First-principles data

Q: What does r2SCAN give for near-interface H interstitial in nitrided SiO2/4H-SiC on the polar faces (0.2 Å inside amorphous SiO2 from interface 2 between nitrided SiO2 and the (000-1) C face of 4H-SiC, coordinated by 1 N (q = +1) or 1 C (q = -1)) (remark: one site in one model; includes a wider rearrangement of the stack; its rebonding leaves an atom further out short of a bond; the same calculation in HSE06 missed its lab check)?
A: The effective correlation energy U (charge 0) is 0.14 eV.

Q: What does HISS give for Ga substituting for As near the pseudomorphic Al0.25Ga0.75As/GaAs(001) interface (0.9-Å depth into GaAs relative to interface 1, bonded to 4 Ga atoms) (remark: one site in one model; not converged with the cell's size; the same calculation in HSE06 missed its lab check)?
A: The effective correlation energy U (charge +1) is 0.39 eV, the effective correlation energy U (charge 0) is 0.27 eV and the effective correlation energy U (charge -1) is 0.44 eV.